First-principles data

HSE gives phosphorus vacancy near the heterointerface of pseudomorphic In$_{0.5}$Ga$_{0.5}$P grown on GaAs(001) (0.7 Å into the In0.5Ga0.5P from interface 1, at a site bonded to 3 Ga + 1 In) (remark: one site in one model; one charge is only metastable; this method missed its lab check) a defect transition level above the valence band of GaAs for charge +3 → +2, without lattice relaxation after the transition of 0.35 eV, an E$_{relax}$ after vertical transition (+3 → +2) of 0.46 eV and a mass-weighted atomic displacement on charge capture or emission, ΔQ (+3/+2) of 7.7 amu^½ Å.